Computed values

Within r2SCAN+U+rVV10 shifted to the HSE06 gap, rhombohedral MnZnBr4 in No. 166 is found to have an energy at which direct absorption first reaches 1 per micrometre of 4.59 eV, a calculated excess of the optical onset over the energy gap of 0.34 eV, an energy at which direct absorption first reaches 10 per micrometre of 5.16 eV, a direct absorption coefficient at 589 nm of 0.00 per μm and a theoretical maximum power conversion efficiency of a 0.5 μm thick solar cell from direct absorption of 0.0 %. triclinic NiCs3Cl5 in No. 2 was studied in r2SCAN+U+rVV10 shifted to the HSE06 gap, where its energy at which direct absorption first reaches 1 per micrometre equals 3.88 eV, its calculated excess of the optical onset over the energy gap equals 0.05 eV, its energy at which direct absorption first reaches 10 per micrometre equals 5.09 eV, its direct absorption coefficient at 589 nm equals 0.00 per μm and its theoretical maximum power conversion efficiency of a 0.5 μm thick solar cell from direct absorption equals 0.1 %. Within r2SCAN+rVV10 shifted to the HSE06 gap, monoclinic TaSrTlS4 in No. 11 is found to have an energy at which direct absorption first reaches 1 per micrometre of 3.72 eV, a calculated excess of the optical onset over the energy gap of 0.37 eV, an energy at which direct absorption first reaches 10 per micrometre of 3.80 eV, a direct absorption coefficient at 589 nm of 0.00 per μm and a theoretical maximum power conversion efficiency of a 0.5 μm thick solar cell from direct absorption of 0.5 %. trigonal TmGdCs2S4 in No. 164 was studied in r2SCAN+rVV10 shifted to the HSE06 gap (remark: 4f levels left out), where its energy at which direct absorption first reaches 1 per micrometre equals 3.61 eV, its calculated excess of the optical onset over the energy gap equals 0.53 eV, its energy at which direct absorption first reaches 10 per micrometre equals 3.75 eV, its direct absorption coefficient at 589 nm equals 0.00 per μm and its theoretical maximum power conversion efficiency of a 0.5 μm thick solar cell from direct absorption equals 1.4 %.